Simulation summary

Task: estimate the r2SCAN result for the bcc Mo(001)/Mo(001) interface with 6.7 × 10¹⁴ N atoms/cm² between the two sides (listed in order from bottom to top, close-packed rows aligned in plane) (remark: this method missed its lab check; an idealized interface; a lower electronic state may exist; it has moments that may be an artifact).
Answer: W_sep (weakest cleavage plane) 4.25 J m⁻²